DFT results

formula	symmetry	case	theory	shortest O–P bond length, q = 0 [Å]
cubic InP	No. 216	O_i center	HSE06 hybrid DFT	1.59